Computed values

DFT-HSE06 predicts that interstitial N (N_{i}) in α-quartz silica [P3_221] (spin magnetic moments of 0 and 1 μB in charge states -1 and -2, respectively, metastable in charge state -1) (remark: a lower electronic state was found; one charge is never the lowest (negative U); one vibration describes it poorly; such barriers missed their lab check, and real ones can be far lower) has a classical barrier for electron capture at charge state -1 (configuration-coordinate diagram) of 0.54 eV.

optB88-vdW//r²SCAN+rVV10 gives a full inhibitor layer of benzaldehyde (bound by benzaldehyde → C7H5O* + ½ H2) on bare Mo(110) (1.54 nm² cell, 2.0 molecules per nm²) (remark: r2SCAN+rVV10 missed its lab check on layers' densities and losses) a total reaction energy of the layer divided by its number of molecules of -3.32 eV and a reaction energy for returning the most weakly bound molecule to the layer of -3.41 eV.

ωB97M-V/SMD//B3LYP-D4 predicts that Si-O bond cleavage in SiH3-OH by H3PO4 in aqueous solution (plus 3 explicit H2O, etchant conc. 1 M, proceeding associatively) (remark: this method missed its lab check) has a gas-phase electronic contribution to the activation free energy at 25 °C of -32.9 kJ/mol, a ΔΔG‡_solv (continuum model, 25 °C) of 37.4 kJ/mol, a ΔZPE‡ at 25 °C of 4.7 kJ/mol, a thermal enthalpy term ΔH‡_therm of the Gibbs energy of activation at 25 °C of -4.3 kJ/mol and a −TΔ‡S (25 °C) of 55.3 kJ/mol.

r²SCAN+rVV10 gives the etch step (*Si)2(*SiH)Si(OH) + H2O(g) + H2O(g) → (*Si)(*SiH)Si(OH)2 + *SiH + H2O(g) (H2O breaking the Si-Si back bond, with a second H2O as the proton's relay) on Si(100)-(2×1), with one H on each dimer atom (1.18 nm² cell) a silicon-oxygen distance in the transition-state geometry, for the bond that forms of 1.71 Å, an oxygen-hydrogen distance in the transition-state geometry, for the bond that forms of 1.03 Å, a silicon-hydrogen distance in the transition-state geometry, for the bond that forms of 1.87 Å, an O-H interatomic distance at the saddle point, shorter of two bonds the reaction breaks of 1.16 Å, an O–H distance at the saddle point, longer of two bonds broken by the reaction of 1.45 Å and a Si–Si distance at the saddle point, bond broken by the reaction of 3.41 Å.

DFT-r2SCAN gives a Ga atom (bonded to 4 O; 3.90 Å from the defect) at an O vacancy (charge 0; the missing O was bonded to 4 Ga; nearest metals Ga at 1.5 Å, Ga at 1.8 Å, Ga at 2.3 Å, Ga at 2.3 Å and Ga at 3.4 Å) in amorphous Ga2O3 (remark: not checked against measurements; a learned potential made the glass; with the core hole its sign may differ) a Ga 1s binding energy shift without final-state effects, relative to the Ga average in the defect-free film of 0.18 eV and a change in the atom's initial-state Ga 1s binding energy on introducing the defect of 0.07 eV.

rev-vdW-DF2 on r²SCAN+rVV10 geometries gives the reaction Si-H + HBr → Si-Br + H2 of one molecule with one Si-H bond in amorphous Si36N22C28H54 (SiCN:H, [H] = 39 at.%) (one representative bond, length 1.47 Å, reacting Si center with 1 H and 3 N neighbors, departing H with 1 Si) (remark: the same calculation in r2SCAN+rVV10 missed its lab check on reaction energies; the glass is a bond-switching model) a ΔEr (free gas + empty glass → reacted glass + free gaseous byproduct, < 0 if favorable) of -0.50 eV.

HSE06 on r²SCAN geometries gives an O atom (bonded to 2 In and 2 Ga; 2.57 Å from the defect) at an O vacancy (charge +2; the missing O was bonded to 4 In; nearest metals In at 2.4 Å, Ga at 2.4 Å, In at 2.6 Å, In at 2.7 Å and In at 2.7 Å) in amorphous In-Ga-Zn-O (In:Ga:Zn = 3:1:1) (remark: such values missed their lab check; a learned potential made the glass; the structure isn't a minimum in HSE06) an oxygen-17 quadrupolar coupling C_Q of 2.73 MHz.

DFT-HSE06 predicts that a Ti-on-Hf substitution (Ti_{Hf}) in m-hafnium oxide (total magnetization (μB): 1 for q = -1, 2 for q = -2) has a (−/2−) defect level above the top of the valence band of 5.32 eV and a (−/2−) defect level below the bottom of the conduction band of 0.40 eV.